DFT results

crystal, space group, system, theory, remark, principal ⁵⁷Fe hyperfine value (smallest in size) [MHz], principal ⁵⁷Fe hyperfine value (middle in size) [MHz], principal ⁵⁷Fe hyperfine value (largest in size) [MHz], core-polarization part of the isotropic ⁵⁷Fe hyperfine coupling [MHz]
HfZrO₄, Pc, "iron dopant on a hafnium site (FeHf), polar orthorhombic phase, Hf and Zr in alternate (001) planes, charge -1, spin 5/2, about C1 symmetry, nucleus: Fe with 6 O at 1.97 to 2.23 Å, part of the defect and with the most spin", HSE06, "transition-metal guests' couplings missed their lab check; the orbital term is left out, and may be large", -20.7, -20.9, -21.1, -30.1
GaN, -, "iron dopant on a gallium site (FeGa), charge -1, spin 2, about Cs symmetry, nucleus: Fe with 4 N at 2.03 to 2.06 Å, part of the defect and with the most spin", HSE06, "transition-metal guests' couplings missed their lab check; the orbital term is left out, and may be large", -2.84, -20.1, -20.1, -29.5
Si, -, "gallium–iron defect pair (Ga_Si–Feᵢ), charge +1, spin 2, about Cs symmetry, nucleus: Fe with 1 Ga at 2.43 Å and 9 Si at 2.46 to 2.89 Å, part of the defect and with the most spin", HSE06, "transition-metal guests' couplings missed their lab check; the orbital term is left out, and may be large", -7.83, -11.0, -19.4, -26.2
zinc-blende SiGe, -, "iron interstitial (Feᵢ), an ordered alloy, charge 0, spin 1, about Td symmetry, nucleus: Fe with 4 Si at 2.41 to 2.42 Å and 6 Ge at 2.80 to 2.81 Å, part of the defect and with the most spin", HSE06, "transition-metal guests' couplings missed their lab check; the orbital term is left out, and may be large", -21.3, -21.3, -21.3, -37.8